When TlVF₈ (thallium vanadium fluoride) (space group #38) (+2% uniaxial strain along [001]) is calculated with BEEF-vdW (remark: doubtful), the hole mass (harmonic mean over directions) is 0.961 m_e.
We ran DFT (r2SCAN) on ZnB₂SiO₆ (space group #148) (remark: doubtful) and found that its hole mass (harmonic mean over directions) is 2.775 m_e.
We ran hybrid DFT (HSE06) on LuBiC3N6 (space group R3) (-1% biaxial strain in the (0001) plane) (remark: doubtful) and found that its hole mass (harmonic mean over directions) is 2.375 m_e.
When NaYbO₂ (sodium ytterbium oxide) (space group #166) is calculated with hybrid DFT (HSE06) (remark: doubtful), the hole mass (harmonic mean over directions) is 0.954 m_e.
We ran rev-vdW-DF2 on 1T-SnSe₂ (+0.75% biaxial strain in the (10-10) plane) (remark: doubtful: the gap is so narrow that the bands may be inverted) and found that its hole mass (harmonic mean over directions) is 0.629 m_e.
When C₁₈H₁₀Cl₂Bi₂ (space group #14) is calculated with r2SCAN+D3(BJ) (remark: doubtful), the hole mass (harmonic mean over directions) is 2.324 m_e.
When CrAlF₆ (chromium aluminum fluoride) (space group #148) is calculated with DFT (PBEsol) (remark: doubtful), the hole mass (harmonic mean over directions) is 6.008 m_e.
When MnLi₂SiTe₄ (space group #121) (on the lattice of MgLi2SiTe4) is calculated with DFT (PBEsol), the hole mass (harmonic mean over directions) is 0.424 m_e, the shear modulus (Hill average) is 10.30 GPa, the Young's modulus (Hill average) is 27.39 GPa, the elastic constant C11 is 40.60 GPa, the elastic constant C12 is 25.96 GPa and the elastic constant C13 is 19.93 GPa.
When 21R-SiC (+2.25% shear strain between [1-100] and [0001]) is calculated with DFT (PBEsol), the hole mass (harmonic mean over directions) is 0.620 m_e, the energy relative to the unstrained cell is 2.625 meV/atom and the shear stress is 3.611 GPa. Experiment gives unstrained SiC (6H, P63mc) a hole mass of 1 m_e.
We ran DFT (PBEsol) on YbI₂ (ytterbium iodide) (space group #62) (remark: doubtful) and found that its hole mass (harmonic mean over directions) is 7.928 m_e.
We ran DFT (r2SCAN) on MgScNO (space group #57) (at 3 GPa) (remark: doubtful) and found that its hole mass (harmonic mean over directions) is 0.510 m_e.
When pyrochlore Bi₂Sn₂O₇ (space group #227) is calculated with HLE16 (remark: doubtful), the hole mass (harmonic mean over directions) is 4.708 m_e.